Calculated properties

According to PBE0-D3(BJ)//ωB97X-D3(BJ), the electron-attachment-induced fragmentation of vapor-phase MoH(CO)2 into Mo(CO)2⁻ and neutral H (remark: not checked against measurements) has a thermodynamic energy threshold E_thr at 0 K of 1.43 eV. According to PBEsol + Landauer transport, the Al-rich 1/2[1 -1 1](1 1 1) APB in CsCl-type OsAl (remark: the same calculation in r2SCAN missed its lab check on pure metals' clean boundaries) has an areal resistance of 1.25 fΩ m², a mean electron reflectivity of 63.5 % and a Landauer conductance per unit area of 0.5097 ×10¹⁵ S/m².